DFT results

rev-vdW-DF2 predicts that the band of the Si-N stretch of NH2 bonded to Si (mixed with the motion of the slab's own bonds; 2 modes per cell) at the reacting site before the step N-H* + Hf(MeCp)2Me(OMe) → N-Hf(MeCp)2(OMe)* + CH4 on β-Si3N4(0001) with surface densities of 6.0 nm⁻² for NH2 and 6.0 nm⁻² for NH (A_cell = 1.5 nm²) (remark: not checked against measurements) has an IR intensity per cell from the dynamic dipole normal to the surface of 40 km/mol.

PBEsol gives the band of the Mo-N stretch of N bonded to two C and Mo (mixed with the rock of CH3 bonded to C; skeletal bend at Mo bonded to three N and O; one mode per cell) at the reacting site after the step O-H* + Mo(NtBu)2(NMe2)2 → O-Mo(NtBu)2(NMe2)* + HNMe2 on hydroxylated (101) face of α-cristobalite SiO2 with 4.9 OH nm⁻² present as single silanols (A_cell = 1.6 nm²) (remark: not checked against measurements; the product may have lower forms; rough, from few k-points) a total in-plane IR intensity per cell (both components added) of 24 km/mol.